Calculated properties

ScTiNiSi2 (C2/m) by r2SCAN → ΔE_f -0.82 eV per atom
Cu2CdGeTe2Se2 (C2) by r²SCAN+rVV10 → volumetric mass density 5.93 g/cm3, formation energy ΔE_cp relative to the most competing phases 21 meV per atom, atomization energy per atom 3.30 eV per atom
Nb2VS4 (P21/m), (20-1) face by r2SCAN → specific surface energy 0.70 J m⁻²
ZrNbC2 (R-3m) by r2SCAN → K_0 271 GPa